{"formula": "LaTmO2Te", "sg": "I4mm, #107", "xc": "r2SCAN meta-GGA", "bulk modulus [GPa]": 81}
{"formula": "AgSc(SeO4)2", "sg": "C2/m, #12", "xc": "r2SCAN meta-GGA", "volume [Å³/atom]": 15}
{"formula": "ZnSc3GaAl2O10", "sg": "P2_1/c, #14", "xc": "r2SCAN meta-GGA", "shear modulus [GPa]": 87, "Young's modulus [GPa]": 225}
{"formula": "NaMg7Hg23BS32", "sg": "Cm", "xc": "HSEsol", "density [g/cm³]": 6.35, "energy above competing phases [meV/atom]": 43}
{"formula": "tetragonal FeSi2", "xc": "r2SCAN meta-GGA", "shear modulus [GPa]": 140, "Young's modulus [GPa]": 340, "experimental value": "FeSi2 (Cmce): Young's modulus = 205 GPa"}
{"formula": "Rh15Pt9Sn4", "sg": "R-3m, #166", "xc": "r2SCAN meta-GGA", "volume [Å³/atom]": 15}
{"formula": "Na2SeS4", "sg": "P2_1/c, #14", "xc": "r²SCAN+rVV10", "computed band gap [eV]": 1.5}
{"formula": "Y16Ni15HfO56", "sg": "R-3m, #166", "xc": "r²SCAN+U", "volume [Å³/atom]": 11}
{"formula": "HeBa4Sc4O10", "sg": "P4/mmm", "xc": "r2SCAN meta-GGA", "magnetic moment [μB/atom]": 0.0}
{"formula": "Ni6Cd2TlSn2", "sg": "P-3m1", "xc": "r2SCAN meta-GGA", "formation energy [eV/atom]": -0.1}
{"formula": "Fe13Si3", "sg": "Pm-3m, #221", "xc": "r2SCAN meta-GGA", "formation energy [eV/atom]": -0.2}
{"formula": "TaReIr2", "sg": "Pmm2, #25", "xc": "r2SCAN meta-GGA", "magnetic moment [μB/atom]": 0.0}